DFT results

Compound  Symmetry  Case  Functional  Remark  Result
bare Cu(111)  -  N atom (bonded to 2 H and C, and to Cu of the surface) of intact adsorbed (3-aminopropyl)triethoxysilane, coverage 0.67 per nm²  r2SCAN ΔSCF on r2SCAN+rVV10 geometries  not checked against measurements  core-level N 1s binding-energy shift (relative to N bonded to 2 H and C in gaseous APTES, after adding the adsorbate-free surface's work function) 0.01 eV; initial-state part of the N 1s shift (relative to N bonded to 2 H and C in gaseous APTES, after adding the adsorbate-free surface's work function) 2.76 eV; final-state (screening) part of the N 1s shift (relative to N bonded to 2 H and C in gaseous APTES, after adding the adsorbate-free surface's work function) -2.75 eV
gas-phase reaction of IrH(PF3)3 with H2O giving the oxidative-addition product IrH2(OH)(PF3)3  -  -  ωB97X-D3(BJ)  -  net atomic charge of Ir in the product from Hirshfeld population analysis -0.08 e
non-polar orthorhombic (Pbcn) Hf0.5Zr0.5O2 with La on 6.25% of the cation sites and H on 3.12% of the anion sites  -  stress-free, one quasi-random Hf15Zr15La2O62H2 cell  HSE06 on r2SCAN+rVV10 geometries  not checked against measurements  computed energy gap (counting any defect levels) 5.86 eV
SiCl2I* dissociation to SiClI* and Cl* on NiSi(010) with mixed Ni/Si termination (indexed with b < a < c)  -  -  harmonic transition-state theory on RPBE//rev-vdW-DF2  -  log10 of the rate constant of the forward reaction in s⁻¹ at 200 °C 9.7; log10 of the rate constant of the forward reaction in s⁻¹ at 300 °C 10.3; log10 of the rate constant of the forward reaction in s⁻¹ at 400 °C 10.6; log10 of the reverse rate constant in s⁻¹ at 300 °C, per site at unit coverages 3.6
monoclinic Ga2O3 (gallia)  #12  cleavage through a sheet of interstitial H in the (100) plane, β-gallia-type structure, axes b < c < a, β = 104°, 5.64 H per nm² or 1 per primitive cell of the plane, neutral cell, cut between atomic planes 1.83 Å apart, with O outermost on both sides, with H in the crystal before cleaving  r²SCAN  -  net Bader charge of hydrogen 0.63 e; minimum H-O distance 0.980 Å; out-of-plane expansion at the sheet 0.41 Å
Ir(100) with adsorbed IrO2  -  -  detailed balance with unit sticking on optB88-vdW//rev-vdW-DF2  the same calculation in rev-vdW-DF2 missed its lab check on binding energies  lg(k_des/s⁻¹) at T = 200 °C -33.4; lg(k_des/s⁻¹) at T = 300 °C -24.4; lg(k_des/s⁻¹) at T = 400 °C -18.2
calcium and silicon co-doped GaN, hexagonal BN-like polymorph with planarity enforced, 16.7% and 16.7% of cation sites respectively  -  εxx = εyy = +2% referred to the wurtzite phase's (0001) plane, one SQS realization, Ga32Ca8Si8N48  r2SCAN+rVV10  not checked against measurements  film energy relative to the wurtzite-type film 428.4 meV per formula unit
near-interface Si_Al in an a-Al2O3/a-InGaZn4O7 stack  -  5.2 Å into the amorphous Al2O3 from interface 1, at a site bonded to 4 O, Fermi level at the VBM of amorphous InGaZn4O7, against Si and fcc Al  HSE06  one site in one model; a hybrid's energy for a metal is a doubtful reference; not checked against measurements  formation energy, charge state +1 -1.44 eV